DFT-PBEsol predicts that a Va_Si^0 center (site 1 of 2) in WTi2Si2C5 [#160] (40-atom simulation cell) (remark: doubtful: the average over energy may be far from the value at the Fermi level itself, and can even change the other way) has a DOS near EF (about ±0.4 eV) of 0.274 states/eV per atom.